Computed values

Q: What does r2SCAN+rVV10 give for the (100) face of LuS2 (lutetium sulfide) (No. 129)?
A: The ionization energy is 5.6 eV.